Formula & Space group & Method & Result \\
\hline
Na3PuBr7 & Cm & r2SCAN+rVV10 & ΔE_f -1.6 eV/atom \\
tetragonal RhRuScZr & No. 99 & r2SCAN & rhodium electric field gradient (V_zz) -4.38 ×10²¹ V/m²; Rh quadrupolar asymmetry parameter η_Q 0.00 \\
tetragonal Ga2Mg2Y & No. 139 & r2SCAN & shear elastic modulus 46.0 GPa; modulus of elasticity in tension 111 GPa; Poisson's ratio 0.21; ρ 4.35 g/cc; K 63.3 GPa; A_U 0.12 \\
trigonal CuF6KRb & No. 149 & r2SCAN & electron effective mass in the ab plane 50 mₑ; electron effective mass along [001] 29 mₑ \\
monoclinic PuS3Th2 & No. 12 & r2SCAN & density of states at the Fermi energy 0.67 per eV per atom \\
RhGeRuO6 & P42nm & r2SCAN & volume magnetization μ_0M 0.13 T; degree of spin polarisation at the Fermi energy 99 % \\
monoclinic Cl6CoCsPu & No. 5 & r2SCAN+U & volume magnetization μ_0M 0.075 T \\
trigonal Mn2PtTe6 & No. 162 & r2SCAN+rVV10 & ω_p 2.99 eV; Fermi velocity v_F (rms) 4.70 ×10⁵ m/s; product of resistivity and mean free path 28.4 ×10⁻¹⁶ Ω m²; minimum plasma energy ħω_p 2.83 eV; largest intraband plasma frequency 3.28 eV; product of bulk resistivity and mean free path (ρ_0λ) along the optimal axis 25.0 ×10⁻¹⁶ Ω m² \\